According to r2SCAN, Ta$_2$MgSe$_4$ [Pnnm, orthorhombic] has a mass per unit volume of 8.135 g cm⁻³, an avg. NN distance r$_{NN}$ of 2.601 Å, a lattice parameter a of 6.032 Å, a cell length b of 13.52 Å, a cell length c of 3.514 Å and a mean nearest-neighbour (NN) distance of selenium for a coordination number of 4 of 2.626 Å.